DFT results

## C16H19ClO2S (P-1)
r2SCAN+rVV10 results
mean atoms-in-molecules (AIM) basin volume for C: 9.2 Å³
mean atoms-in-molecules (AIM) basin volume for H: 6.7 Å³
mean atoms-in-molecules (AIM) basin volume for O: 16.0 Å³
mean atoms-in-molecules (AIM) basin volume for S: 16.6 Å³
mean atoms-in-molecules (AIM) basin volume for Cl: 30.4 Å³

## Tl4Ce3YS8 (R-3m)
r2SCAN+rVV10 results
in-plane electron effective mass m*_ab: 6.2 m₀
electron effective mass along c: 4.8 m₀

## MgCoSn2V3(PO4)6 (P1)
r2SCAN+U results
VBM offset between the two spin channels: 1.02 eV
spin splitting between the conduction band edges: 0.91 eV

## Ti3Ta2NbC6 (C2/m)
r2SCAN results
3d orbital population per Ti atom (occupied states): 2.7
band center ε_3d − E_F of occupied Ti states: -3.74 eV
5d orbital population per Ta atom (occupied states): 3.7
4d orbital population per Nb atom (occupied states): 3.9
2p orbital population per C atom (occupied states): 3.4
band center ε_2p − E_F of occupied C states: -4.12 eV

## silicon diselenide (SiSe2) (P21/c)
r2SCAN+rVV10 shifted to the HSE06 gap results
static refractive index n(0): 2.35
ε_∞: 5.52
RI at 589 nm: 2.46
long-wavelength refractive-index anisotropy: 0.139
Δn at 589 nm: 0.158
constringence: 16

## SrIn2Ga (P4/nmm)
r2SCAN results
σ_abs/V for a small spherical nanoparticle in water at λ = 400–700 nm: 11 μm²/μm³
σ_abs/V for a small spherical nanoparticle in water at λ = 700–1350 nm: 5.3 μm²/μm³

## Sc2Zr2Ag (I4/mmm)
r2SCAN results
atomic volume: 22.1 Å3/atom

## ordered Cu4Se2.5S0.5 (F-43m)
r2SCAN results
formation enthalpy: -0.13 eV atom⁻¹